Crystal, Symmetry, Case, Method, Result, measured
RhSbO4, Cmmm, no spin, r2SCAN, theoretical density 7.18 g/cm3; cohesive energy 4.50 eV per atom; total DOS at the Fermi energy 0.057 per eV per atom, -
FePO4 (iron(III) phosphate), "Cc, monoclinic", -, r2SCAN+U, theoretical density 2.48 g/cm3; decomposition energy ΔE_d (compound minus competing phases) 30 meV per atom, "FePO4 (α, trigonal, P3121): density = 3.02 g/cm³"
Cs2AgF6, "I4/mmm, tetragonal", -, r2SCAN, theoretical density 4.36 g/cm3; cohesive energy 3.09 eV per atom, -
InAlTe3, "C2/m, monoclinic", -, vdW-DF3-opt2, theoretical density 5.15 g/cm3; decomposition energy ΔE_d (compound minus competing phases) 64 meV per atom; total DOS at the Fermi energy 0.32 per eV per atom, -